DFT results

Calculations on a single Ir adatom on bare GaN(10-10) with transition-state theory on rev-vdW-DF2 with r2SCAN+rVV10's prefactor (remark: the same calculation in r2SCAN+rVV10 missed its lab check on barriers; assumes that the spin changes freely along the path) yield a Γ_hop per path in the second easiest direction at 25 °C of 2.5e-17 s⁻¹, a Γ_hop per path in the second easiest direction at 100 °C of 1.8e-11 s⁻¹, a Γ_hop per path in the second easiest direction at 250 °C of 8.7e-05 s⁻¹ and a Γ_hop per path in the second easiest direction at 400 °C of 0.44 s⁻¹.
Calculations on an individual W atom on the (110) surface of Cu with transition-state theory on PBEsol with r2SCAN+rVV10's prefactor (remark: the same calculation in r2SCAN+rVV10 missed its lab check on barriers; the adatom is metastable, as it's lower once it enters or rearranges the surface; functionals disagree on its spin) yield a Γ_hop per path in the second easiest direction at 25 °C of 2.3e-25 s⁻¹, a Γ_hop per path in the second easiest direction at 100 °C of 6.7e-18 s⁻¹, a Γ_hop per path in the second easiest direction at 250 °C of 2.2e-09 s⁻¹ and a Γ_hop per path in the second easiest direction at 400 °C of 0.00011 s⁻¹.